Calculations on an O vacancy holding one H in amorphous InGaZnO4 (charge 0, with H bonded to Ga at 1.74 Å, Zn at 1.79 Å, and 2.45 Å from the nearest O) with r²SCAN (remark: a learned potential made the glass) yield a Bader charge of H of -0.51 e.